{"formula": "gaseous GaCl2(dmae)⁻", "case": "doublet, rearranged, anion of: dichloro(2-dimethylaminoethoxo)gallium", "xc": "ωB97X-D3(BJ)", "minimum internuclear distance r_min(Ga–Cl) [Å]": 2.274, "Ga–O separation [Å]": 1.852, "Ga–N separation [Å]": 4.477}
{"formula": "gaseous GaCl2(OMe)", "xc": "PBE0-D3(BJ)", "shortest Ga–Cl bond distance between the central atom and a ligand [Å]": 2.100, "longest center-to-ligand Ga-Cl distance [Å]": 2.115, "Ga-O bond distance, center to ligand [Å]": 1.749, "intrinsic atomic orbital partial charge on the central gallium [e]": 0.98, "central-atom Ga charge from Bader charge analysis [e]": 1.71}
{"formula": "gaseous GaCl2(OSiMe3)", "xc": "PBE0-D3(BJ)", "shortest Ga–Cl bond distance between the central atom and a ligand [Å]": 2.103, "longest center-to-ligand Ga-Cl distance [Å]": 2.117, "Ga-O bond distance, center to ligand [Å]": 1.738, "intrinsic atomic orbital partial charge on the central gallium [e]": 0.98, "central-atom Ga charge from Bader charge analysis [e]": 1.73}
{"formula": "gaseous GaCl2(OSiMe3)⁺", "case": "doublet, cation of: dichloro(trimethylsiloxo)gallium", "xc": "ωB97X-D3(BJ)", "shortest center-to-ligand Ga-Cl distance [Å]": 2.074, "maximum centre-to-ligand Ga–Cl distance [Å]": 2.102, "Ga–O separation [Å]": 1.804, "Cl-Ga-Cl bond angle [°]": 130, "minimum bond angle θ(Cl–Ga–O) [°]": 111, "largest Cl–Ga–O bond angle [°]": 118}
{"formula": "gaseous GaCl3(SMe2)", "xc": "PBE0-D3(BJ)", "shortest Ga–Cl bond distance between the central atom and a ligand [Å]": 2.145, "longest center-to-ligand Ga-Cl distance [Å]": 2.161, "Ga-S bond distance, center to ligand [Å]": 2.408, "intrinsic atomic orbital partial charge on the central gallium [e]": 0.67, "central-atom Ga charge from Bader charge analysis [e]": 1.60}
{"formula": "gaseous GaCl3(thf)", "case": "name: trichloro(tetrahydrofuran)gallium", "xc": "ωB97X-D3(BJ)", "shortest center-to-ligand Ga-Cl distance [Å]": 2.142, "maximum centre-to-ligand Ga–Cl distance [Å]": 2.158, "Ga–O separation [Å]": 1.998, "Cl-Ga-Cl bond angle (min.) [°]": 116, "largest chlorine–gallium–chlorine bond angle [°]": 119, "minimum bond angle θ(Cl–Ga–O) [°]": 99}
{"formula": "gaseous GaCl2(OtBu)", "case": "name: (tert-butoxo)dichlorogallium", "xc": "ωB97X-D3(BJ)", "shortest center-to-ligand Ga-Cl distance [Å]": 2.113, "maximum centre-to-ligand Ga–Cl distance [Å]": 2.124, "Ga–O separation [Å]": 1.754, "Cl-Ga-Cl bond angle [°]": 117, "minimum bond angle θ(Cl–Ga–O) [°]": 116, "largest Cl–Ga–O bond angle [°]": 126}
{"formula": "gaseous GaCl2(OH2)⁻", "case": "singlet, in loosely held pieces, anion of: aquadichlorogallium", "xc": "ωB97X-D3(BJ)", "minimum internuclear distance r_min(Ga–Cl) [Å]": 2.378, "Ga–O separation [Å]": 4.389}
{"formula": "gaseous GaCl2(NH3)⁻", "case": "singlet, in loosely held pieces, anion of: amminedichlorogallium", "xc": "ωB97X-D3(BJ)", "minimum internuclear distance r_min(Ga–Cl) [Å]": 2.372, "Ga–N separation [Å]": 4.662}